rhombohedral La2SeF4 [R-3m] | r2SCAN | shear modulus 44 GPa | Young's modulus 116 GPa
spinel zinc indate | r²SCAN+rVV10 | shear modulus 64 GPa | Young's modulus 169 GPa
monoclinic Pd8As2P [C2/m] | r2SCAN | shear modulus 28 GPa | Young's modulus 79 GPa
Y8ZrN6 [R-3] | r²SCAN+rVV10 | shear modulus 57 GPa | Young's modulus 145 GPa
orthorhombic ThMnSi2 [Cmcm] | r2SCAN | shear modulus 73 GPa | Young's modulus 177 GPa
monoclinic calcium selenite [P21/c] | r2SCAN | shear modulus 36 GPa | Young's modulus 91 GPa
hexagonal Ti4SiN3 [P63/mmc] | r2SCAN | shear modulus 151 GPa | Young's modulus 371 GPa
tetragonal HfCu4Al8 [I4/mmm] | r2SCAN | shear modulus 68 GPa | Young's modulus 172 GPa
orthorhombic Sr3In4Pb [Cmcm] | PBEsol | shear modulus 23 GPa | Young's modulus 58 GPa
cubic Sr3Ta4O12 [Im-3] | r2SCAN | shear modulus 111 GPa | Young's modulus 280 GPa
YWN2 [P-1] | r2SCAN | shear modulus 153 GPa | Young's modulus 382 GPa
monoclinic Mn3Cu [C2/m] | r2SCAN | shear modulus 56 GPa | Young's modulus 141 GPa
orthorhombic Ag8CoSn3Te4S8 [Fmm2] | r²SCAN+rVV10 | shear modulus 11 GPa | Young's modulus 30 GPa
dhcp La [P63/mmc] | r²SCAN+rVV10 | shear modulus 13 GPa | Young's modulus 34 GPa [measured: shear modulus = 14.9 GPa (dhcp), Young's modulus = 38 GPa (dhcp)]
Sr8Fe8O23 [I4/mmm] | r2SCAN | shear modulus 88 GPa | Young's modulus 224 GPa
triclinic Ca4HfN4 [P-1] | r²SCAN+rVV10 | shear modulus 44 GPa | Young's modulus 115 GPa